Task: estimate the r²SCAN+rVV10 result for a shorted capacitor of wurtzite Al0.67Sc0.33N (0001) between Nb(111) electrodes (8 cation planes thick, ordered alloy with zigzag chains of the rarer cation, bcc Nb strained to fit the film, abrupt single-domain model, at the interface that the polarization points toward) (remark: not checked against measurements; the electrode is strained by up to 5.3%).
Answer: areal density of contacts between nitrogen in the film and niobium in the electrode 3.6 per nm², min. contact length (film N to electrode Nb) 2.18 angstrom, average N(film)–Nb(electrode) bond length 2.50 angstrom, areal density of contacts between aluminum in the film and niobium in the electrode 18.1 per nm², min. contact length (film Al to electrode Nb) 2.68 angstrom and average Al(film)–Nb(electrode) bond length 3.03 angstrom